According to r2SCAN-D4/SMD//B3LYP-D4, Si–Ge bond cleavage in Si(GeH₃)(OH)₂-GeH₃ (a cluster model of SiGe) by F⁻ in aqueous solution (1 M etchant, no further explicit water, associative path) (remark: this method missed its lab check; in ωB97M-V/SMD it lies below a neighboring minimum, so is no barrier from that side; with so few waters the separated reactants lie too high, so the etchant seems too reactive) has a Gibbs energy of the second transition state relative to the separated reactants (Si-Ge breaks, 25 °C) of -67.1 kJ/mol.

According to ωB97M-V/SMD//B3LYP-D4, the Si–H oxidation reaction between SiH(OH)₂-H and CH3C(O)OOH in water (stepwise oxidation mechanism, 3 additional explicit waters, etchant concentration 1 mol/L) (remark: this method missed its lab check; in ωB97M-V/SMD it lies below a neighboring minimum, so is no barrier from that side) has a Gibbs energy of the second transition state relative to the separated reactants (2 H transfers, 25 °C) of 61.7 kJ/mol.

According to LC-ωPBE-D3(BJ)/SMD//B3LYP-D4, the aqueous oxidation of the Si-Si bond of SiHF2-SiH3 (a cluster model of silicon) by ClO⁻ (3 further explicit waters, etchant at 1 mol/L, multistep oxidation) (remark: this method missed its lab check; no saddle was found, so a constrained structure stands in for it) has a Gibbs energy of the second transition state relative to the separated reactants (Si-O forms and Si-O breaks, 25 °C) of 38.2 kJ/mol.

According to ωB97M-V/C-PCM//B3LYP-D4, the aqueous cleavage of the Si-O bond of Si-OH at a corner of the cube Si8O12, whose other corners bear H (a cluster model of SiO2) by H3PO4 (3 additional explicit water molecules, 1 M etchant, associative mechanism) (remark: this method missed its lab check; a structure keeps a stray imaginary mode; the vibrations don't confirm a saddle) has a Gibbs energy of the second transition state relative to the separated reactants (3 H transfers, 25 °C) of 84.3 kJ/mol.

At the PBE0-D3(BJ)/SMD//B3LYP-D4 level, Ge–O bond cleavage in Ge(OH)₃-OH by H2O in the aqueous phase (associative pathway in pure water, 3 extra explicit H2O) (remark: this method missed its lab check; in ωB97M-V/SMD it lies below a neighboring minimum, so is no barrier from that side) shows a Gibbs energy of the second transition state relative to the separated reactants (2 H transfers, 25 °C) of 53.8 kJ/mol, a Gibbs energy of the third transition state relative to the separated reactants (2 H transfers, 25 °C) of 54.8 kJ/mol and a Gibbs energy of the fourth transition state relative to the separated reactants (Ge-O breaks, 25 °C) of 35.1 kJ/mol.

According to ωB97M-V/SMD//B3LYP-D4, the aqueous cleavage of the Si-Ge bond of SiH(GeH3)2-GeH3 (a cluster model of SiGe) by OH⁻ with N(CH3)4⁺ (3 further explicit waters, etchant at 1 mol/L, its parts already together, associative path) (remark: this method missed its lab check; no saddle was found, so a constrained structure stands in for it) has a Gibbs energy of the second transition state relative to the separated reactants (Si-Ge breaks, 25 °C) of 27.0 kJ/mol.

According to ωB97M-V/SMD//B3LYP-D4, Si–O bond cleavage in Si(OSiH₃)F₂-OSiH₃ (a cluster model of SiO₂) by F⁻ in aqueous solution (microsolvated with 1 extra H2O, 1 mol·L⁻¹ etchant, associative (via adduct)) (remark: this method missed its lab check; in ωB97M-V/SMD it lies below a neighboring minimum, so is no barrier from that side; with so few waters the separated reactants lie too high, so the etchant seems too reactive) has a Gibbs energy of the second transition state relative to the separated reactants (Si-O forms, 25 °C) of -25.9 kJ/mol.

At the ωB97M-V/C-PCM//B3LYP-D4 level, H₃PO₄-induced splitting of Sn(OH)F₂-OSn(OH)₃ (SnO₂ model cluster) at its Sn–O bond under aqueous conditions (3 additional explicit waters, etchant concentration 1 mol/L, via initial coordination of the entering group to the metal) (remark: this method missed its lab check; no saddle was found, so a constrained structure stands in for it; includes the metal's uptake of water; the metal may hold too few waters; forms with a further bridge, which can be much lower, were left out) shows a Gibbs energy of the second transition state relative to the separated reactants (Sn-O breaks, 25 °C) of -112.5 kJ/mol.

At the PBE0-D3(BJ)/SMD//B3LYP-D4 level, Nb–O bond cleavage in NbO(OH)₂-ONbO(OH)₂ (a cluster model of Nb₂O₅) by F⁻ in aqueous solution (3 additional explicit waters, etchant concentration 1 mol/L, via initial coordination of the entering group to the metal) (remark: this method missed its lab check; no saddle was found, so a constrained structure stands in for it; includes the metal's uptake of water; the metal may hold too few waters; forms with a further bridge, which can be much lower, were left out) shows a Gibbs energy of the second transition state relative to the separated reactants (Nb-O breaks, 25 °C) of 0.2 kJ/mol.

According to r2SCAN-D4/SMD//B3LYP-D4, the scission of the Si-N bond of Si(NH₂)₂F-NHSiH₃ (a Si3N4 model cluster) by HF₂⁻ in aqueous solution (6 additional explicit water molecules, 1 M etchant, associative mechanism) (remark: this method missed its lab check) has a Gibbs energy of the second transition state relative to the separated reactants (Si-O forms, 25 °C) of 15.3 kJ/mol, a Gibbs energy of the second intermediate relative to the separated reactants (adduct, 25 °C) of 7.1 kJ/mol and a Gibbs energy of the third transition state relative to the separated reactants (2 H transfers, 25 °C) of 3.9 kJ/mol.

At the ωB97M-V/SMD//B3LYP-D4 level, Si–N bond rupture upon HF attack on the silicon nitride model compound SiF₃-NHSiH₃ in aqueous media (1 M etchant, no further explicit water, associative path) (remark: this method missed its lab check; no saddle was found, so a constrained structure stands in for it) shows a Gibbs energy of the second transition state relative to the separated reactants (Si-N breaks, 25 °C) of -13.9 kJ/mol.

At the LC-ωPBE-D3(BJ)/SMD//B3LYP-D4 level, the aqueous cleavage of the Ge-Si bond of Ge(OH)F2-SiH3 (a cluster model of SiGe) by HF2⁻ (3 further explicit waters, etchant at 1 mol/L, associative path) (remark: this method missed its lab check; in ωB97M-V/SMD it lies below a neighboring minimum, so is no barrier from that side) shows a Gibbs energy of the second transition state relative to the separated reactants (Ge-F forms and H transfer, 25 °C) of 46.5 kJ/mol.